Computed values

SiMe2(NMe2)2 adsorbed on bare Ti(0001), molecular adsorption, coverage 0.84 nm⁻²
functional: rev-vdW-DF2
remark: the same calculation in r2SCAN+rVV10 missed its lab check; the program warned about an electronic state; at best metastable, as a reacted form is lower in r2SCAN+rVV10
E_slab+ads − E_slab − E_ads,free: -1.61 eV

fcc Au, (111)-oriented single crystal, current in the (111) plane at 90° to [10-1], completely diffuse boundary scattering at the surfaces
functional: r2SCAN + a Boltzmann size-effect model
resistivity at 295 K for a film thickness of 5 nm: 8.15 μΩ·cm
resistivity at 295 K for a film thickness of 10 nm: 5.76 μΩ·cm
resistivity at 295 K for a film thickness of 20 nm: 4.42 μΩ·cm

wurtzite Al0.67Sc0.33N with B on 8.33% of the cation sites, (0001) film at +1% biaxial strain, one quasi-random Al28Sc16B4N48 cell, single domain
functional: PBEsol
remark: the same calculation in r2SCAN+rVV10 missed its lab check
d33,f along the film normal: 18.43 pm/V

monolayer MoS2 under 3% of biaxial tension
functional: HSE06+D3(BJ)//r2SCAN+rVV10
remark: a thin slab's edges, which may be those of its other face
valence band maximum relative to the vacuum level: -6.21 eV
conduction band minimum relative to the vacuum level: -4.76 eV

Al(C2H5)3Br adsorbed at the Al-terminated γ-TiAl(110) surface
functional: rev-vdW-DF2
adsorbate net charge from Bader charge analysis: -0.90 e
work function shift on adsorption at 1 adsorbate per 1.37 nm²: 0.36 eV
highest harmonic vibrational frequency of the adsorbate: 2999 cm^-1

ThCr2Si2-type BaNi2As2, crystal structure from r2SCAN
functional: r2SCAN + Boltzmann transport with a constant mean free path
remark: not checked against measurements
three-axis-averaged transverse orbital Δρ/ρ(0) at Bℓ = 100 T nm (ℓ the mean free path): 1.1 %
three-axis-averaged transverse orbital Δρ/ρ(0) at Bℓ = 1000 T nm (ℓ the mean free path): 37 %
orbital contribution to the longitudinal magnetoresistance at Bλ = 100 T nm, averaged over x, y and z: 0.25 %
orbital contribution to the longitudinal magnetoresistance at Bλ = 1000 T nm, averaged over x, y and z: 9.2 %

non-polar orthorhombic (Pbcn) HfO2 with Ti on 6.25% of the cation sites, clamped to the polar phase's (111) plane at +1% biaxial strain, in its own lowest orientation, one quasi-random Hf30Ti2O64 cell
functional: PBEsol
remark: not checked against measurements
ΔE vs. polar Pca21 film: 49.6 meV per formula unit

Si-doped tetragonal Hf0.5Zr0.5O2 (P42/nmc) with 18.8% of the cation sites substituted, zero external stress, random alloy modelled by one Hf13Zr13Si6O64 SQS
functional: r2SCAN
remark: the same calculation in r2SCAN+rVV10 missed its lab check; the monoclinic phase is strongly distorted; the tetragonal cell is distorted, and is tetragonal only on average
relative energy with respect to the monoclinic phase: -32.0 meV per formula unit

clean TiN(100) vs. a-Al2O3 with 7.2 OH/nm², initial uptake of bis(ethylbenzene)molybdenum after the inhibitor acetic acid (100 Pa; a full layer wherever it stays), 10 Pa precursor partial pressure
functional: transition-state theory on rev-vdW-DF2//r2SCAN+rVV10 (no better than guessing on published processes)
remark: this method missed its lab check on sticking probabilities; first steps on ideal surfaces, not a film's selectivity; one patch of a glass that a learned potential made; the slab has a lower form; this approach missed its lab check on selectivity; uptake on Al2O3 is rough; uptake on TiN(100) is rough
log10 of the uptake rate ratio, TiN(100) versus Al2O3, 150 °C: -28.8
log10 of the uptake rate ratio, TiN(100) versus Al2O3, 250 °C: -23.5
log10 of the uptake rate ratio, TiN(100) versus Al2O3, 350 °C: -19.8

Ir in Fm-3m, cubic, manganese on an iridium site at a coherent twin boundary (CTB) on (111)
functional: RPBE on r2SCAN geometries
remark: not checked against measurements
ΔE_seg (site adjacent to the fault plane, nearest position, negative = segregation favored): -0.087 eV

gaseous Ta(tBu)F3, name: (tert-butyl)trifluorotantalum
functional: ωB97M-V//ωB97X-D3(BJ)
remark: not checked against measurements
AEA: 1.16 eV

the gas-phase reaction SiH4 + HF → SiH3F + H2
functional: ωB97M-V//PBE0-D3(BJ)
ΔrH(298 K): -110.1 kJ mol⁻¹
reaction Gibbs free energy at 298 K and 1 bar: -107 kJ mol⁻¹
reaction Gibbs free energy at 500 K and 1 bar: -106 kJ mol⁻¹
reaction Gibbs free energy at 700 K and 1 bar: -105 kJ mol⁻¹

α-GaN, Ti_{i} center, charge +2, spin 1, about C3v symmetry, nucleus: Ga with 4 N at 1.90 to 2.03 Å and 1 Ti at 2.65 Å, 2.65 Å from the atom with the most spin, mean of 3 alike
functional: DD-PBE0 on HSE06 geometries
remark: the isotropic part lacks core polarization
gallium-69 contact hyperfine constant: -18.5 MHz
⁶⁹Ga anisotropic hyperfine parameter b (A∥ = a + 2b): -1.02 MHz

amorphous InGaZnO4 (cooled at 270 K/ps), nearest metal to an H on metal at interstitial H (charge -1)
functional: r2SCAN
remark: such values missed their lab check; a learned potential made the glass; some sites aren't minima in HSE06; some sites include a lasting rearrangement of the glass; most sites probably have a lower form
magnitude of the ⁶⁷Zn quadrupole coupling constant C_Q, averaged over 14 sites where the metal is Zn: 22.8 MHz
⁶⁷Zn C_Q magnitude (min of 14 Zn sites): 10.6 MHz
unsigned ⁶⁷Zn QCC (C_Q), max. over 14 Zn sites: 48.6 MHz
standard deviation (1σ) of the magnitude of the ⁶⁷Zn quadrupolar coupling constant C_Q over 14 Zn sites: 9.9 MHz
size of the quadrupole coupling C_Q of ⁶⁷Zn (mean over the 9 sites where it's bonded to 3 O and 1 H): 19.9 MHz
size of the quadrupole coupling C_Q of ⁶⁷Zn (mean over the 4 sites where it's bonded to 4 O and 1 H): 22.9 MHz

Si–Si bond-breaking reaction in H2O solution between the F⁻ anion and an edge SiH(OH)-Si unit of the H-saturated Si10 cage representing a silicon (100) facet, plus 3 explicit H2O, etchant conc. 1 M, proceeding associatively
functional: ωB97M-V/C-PCM//B3LYP-D4
remark: this method missed its lab check
maximum Gibbs energy rise from the reactants or any minimum to a later transition state at 25 °C: 44.3 kJ mol⁻¹
log10 of the Eyring rate constant per bond (s⁻¹) at 25 °C and 1 M etchant: 5.0

w-Al0.67Sc0.33N:B with B at 16.7% of cation sites, (0001) film, ε_xx = ε_yy = +1%, single SQS cell (Al24Sc16B8N48)
functional: r2SCAN+rVV10
volume per cation site: 22.01 Å^3
c/a lattice parameter ratio: 1.480
average internal cell parameter u, in units of c: 0.4100
mean biaxial stress (tension positive): 1.1 GPa

a-InGaZnO (In:Ga:Zn = 1:2:1), 36 Ga atoms, quenched structure 2, no defects
functional: r2SCAN
remark: not checked against measurements; a learned potential made the glass
σ of the initial-state Ga 1s CLS over atoms: 0.19 eV
minimum minus mean Ga 1s binding energy in the initial-state approximation: -0.33 eV
most positive initial-state Ga 1s chemical shift from the average binding energy of these gallium atoms: 0.32 eV

non-crystalline CaMgSi2O6, reaction Si-O + H2O → Si-OH + H-O of one molecule with one Si-O bond, one scissile bond of 1.91 Å chosen for a low-energy product, 5 O around the attacked Si, 2 Si and 1 Mg around the leaving O at 93° and 138° to the scissile bond
functional: rev-vdW-DF2 on r2SCAN+rVV10 geometries
remark: the same calculation in r2SCAN+rVV10 missed its lab check on reaction energies; a learned potential made the glass; other bonds change too; the search is unsure in glasses with a metal
E(product) − E(empty glass) − E(free molecule): -0.82 eV

the gas-phase ion-pair formation e⁻ + Ga(C5Me5)Me2 → Ga(C5Me5)Me⁺ + CH3⁻ + e⁻
functional: ωB97M-V//ωB97X-D3(BJ)
remark: not checked against measurements
thermochemical reaction threshold ΔE(0 K): 7.80 eV

an isolated pair of neutral He and Tl atoms, lowest electronic state found, spin-unrestricted
functional: scalar-relativistic r2SCAN
N_α − N_β at R = 0.35 Å: 3
N_α − N_β at R = 0.4 Å: 3
N_α − N_β at R = 0.45 Å: 3
N_α − N_β at R = 0.5 Å: 3
N_α − N_β at R = 0.6 Å: 3
N_α − N_β at R = 0.7 Å: 1

the aqueous equilibrium [Ni(C3H2O4)(H2O)4] + C3H2O4²⁻ ⇌ [Ni(C3H2O4)2(H2O)2]²⁻ + 2 H2O, ligand, in any protonation state: malonate
functional: PBE0-D3(BJ)/SMD//B3LYP-D4 with no outer waters
remark: the same calculation in ωB97M-V/SMD missed its lab check; the method's mean absolute error on like measurements is 8.8 log units
log10 of the complex formation constant at 25 °C: 9.6

gas-phase reaction ZnH(OtBu) → ZnH(OH) + Me2C=CH2
functional: transition-state theory on ωB97M(2)//PBE0-D3(BJ)
remark: not checked against measurements
log10 of the HPL rate constant k∞ in s⁻¹ at 200 °C: -14.0
log10 of the HPL rate constant k∞ in s⁻¹ at 300 °C: -9.1
log10 of the HPL rate constant k∞ in s⁻¹ at 400 °C: -5.6

oxidative attack of H2O2 on the Si–Sn bond of the SiH2(OH)–SnH3 cluster model of SiGeSn in water, multistep oxidation in 1 M etchant with 3 extra explicit solvent waters
functional: DLPNO-CCSD(T)/CBS//B3LYP-D4 plus ωB97M-V/SMD solvation
remark: this method missed its lab check
reactant-complex free energy at 25 °C, referenced to the free reactants: 27.5 kJ mol⁻¹
free energy of activation for the first step (Si–O bond formation with Si–Sn bond scission and H transfer) measured from the separated reactants at 25 °C: 70.2 kJ mol⁻¹
G_rel of the intermediate after bond scission and attachment of a new group to the center (25 °C, reference: separated reactants): 63.0 kJ mol⁻¹
Gibbs energy of the second transition state relative to the separated reactants (Sn-O forms, O-O breaks and H transfer, 25 °C): 88.0 kJ/mol
ΔG(separated reactants → product complex) at 25 °C: -449.7 kJ mol⁻¹

bare Cu(111), reacted HBr (split into Br (on Cu) and H (on Cu)), coverage 1.14 per nm²
functional: r2SCAN on r2SCAN+rVV10 geometries
remark: other products may be lower
adsorbate-modified work function: 4.90 eV

[Au(CH3N5)(OH)(H2O)2]²⁺ dissolved in water, square planar, singlet, ligand bound by 1 ring N, protonated at ring N; ligand, in any protonation state: 5-aminotetrazolate
functional: ωB97M-V/SMD//B3LYP-D4 with no outer waters
ligand ring N–Au Wiberg bond order: 0.48
Wiberg index W_Au–OH: 0.61
minimum Au–water Wiberg bond order: 0.28
Au–H₂O Wiberg bond order (highest value): 0.32

wurtzite-type AlN with lanthanum on 8.33% of the cation sites, segregated to every second (0001) plane, free of stress, Al44La4N48 per cell, coherent 180° polarization switching through the hexagonal layered form
functional: r2SCAN+rVV10
remark: this method missed its lab check; real films switch at far lower fields
E_c,int from the path's maximum slope, forward direction: 45.7 MV/cm
intrinsic coercive field from max. dE/dP along the path, backward switching: 45.8 MV/cm

beta-Si3N4, P_{N} center, N site, CN = 3 (Si), d_avg = 1.74 Å, M = 1 μB (q = -1), 0 μB (q = -2), metastable at q = -2
functional: r2SCAN
remark: one charge is never the lowest (negative U); such barriers missed their lab check, and real ones can be far lower
classical electron capture barrier at charge -1 from the configuration coordinate diagram: 0.24 eV
electron capture barrier from Marcus theory (initial charge state -1): 0.21 eV
Marcus barrier for hole capture in charge state -2: 1.34 eV

clean (100) surface of TiN, tricarbonyl(2,3-dimethylbutadiene)ruthenium adsorbed on a full inhibitor layer of aniline (bound by aniline → C6H6N* + ½ H2; 4.5 per nm²), less one molecule per cell,, surface cell area 1.78 nm²
functional: optB88-vdW//r2SCAN+rVV10
remark: not checked against measurements
molecular ΔE_ads (negative for binding): -0.69 eV

NH adsorbed on the (110) facet of Al3Ta with Al as the terminating layer
functional: rev-vdW-DF2
remark: this method missed its lab check
formation energy relative to NH3(g) and H2(g): -0.91 eV

Si impurity replacing Zr at the 180° DW on (100) in the polar o-phase (Pca2_1) of ZrO2, wall without tetragonal-mode reversal or polar-layer shift, moving with O kept inside its cation tetrahedron, one q = 0 defect per 51 Å² of wall, located at (0, 0, 0) in the non-polar parent cell
functional: PBEsol on r2SCAN+rVV10 geometries
remark: not checked against measurements; depends on the cell's width
ΔE‡ for motion of the undefected domain wall, same area of wall: 0.198 eV

gas-phase electron-impact dissociative ionization e + TiH2Cl → TiHCl⁺ + H + 2e
functional: CCSD(T)//ωB97X-D3(BJ)
remark: not checked against measurements
thermochemical reaction threshold ΔE(0 K): 10.40 eV

tungsten in place of an titanium atom in amorphous Ti42Si8N50, site-averaged
functional: r2SCAN
remark: not checked against measurements; a learned potential made the glass
substitution energy relative to bulk W and bulk Ti: 2.83 eV